free pair of neutral lithium and xenon atoms, lowest electronic state found, spin-unrestricted
functional: scalar-relativistic Hartree-Fock
remark: unlike r2SCAN's
number of spin-up minus spin-down electrons with the atoms 0.125 Å apart: 3

free pair of neutral xenon and lutetium atoms, lowest electronic state found, spin-unrestricted
functional: scalar-relativistic ωB97M-V
remark: unlike r2SCAN's
number of spin-up minus spin-down electrons with the atoms 0.4 Å apart: 3
number of spin-up minus spin-down electrons with the atoms 1.5 Å apart: 1